Computed values

Calculations on electrons as charge carriers in silver gallium ditelluride (P-4m2) with r2SCAN with spin–orbit coupling (remark: The undoped crystal's own electrons and holes change the coefficient by 10 μV/K or more up to 10¹⁸ per cm³ at 300 K, up to 10¹⁹ at 600 K and up to 10¹⁹ at 900 K, and the second set's often at heavier doping and lower temperature too. Those values hang on the gap, and on giving electrons and holes the same relaxation time. r2SCAN usually makes a gap too narrow. HSE06 gives these bands a gap of 0.31 eV) yield an absolute Seebeck coefficient S(T = 600 K) at doping level N = 1e+18 cm⁻³ of -110 μV/K, an absolute Seebeck coefficient S(T = 600 K) at doping level N = 1e+19 cm⁻³ of -161 μV/K and an absolute Seebeck coefficient S(T = 600 K) at doping level N = 1e+20 cm⁻³ of -104 μV/K.
With r2SCAN, we obtain for Gd2Ge2O7 (Fd-3m) (at 600 K) a frequency ω at which the normalized cumulative κL of 100 nm grains reaches 50% of 87 1/cm and a frequency ω at which the normalized cumulative κL of 100 nm grains reaches 90% of 298 1/cm.